Computed values

When AlB3P4 (space group Amm2) is calculated with DFT (PBEsol) (remark: without LO-TO splitting), the highest Γ-point phonon frequency is 735 1/cm. We ran PET-OMat-S (machine-learned potential) on Al4NiSn2Y (space group R-3m) (remark: without LO-TO splitting) and found that its highest Γ-point phonon frequency is 334 1/cm. When Ru4O5 (space group Cmcm) is calculated with PET-OMat-S (machine-learned potential) (remark: without LO-TO splitting), the highest Γ-point phonon frequency is 529 1/cm. We ran HSE06 hybrid DFT on Ir2NbTiY (space group I-4m2) (remark: without LO-TO splitting) and found that its highest Γ-point phonon frequency is 287 1/cm.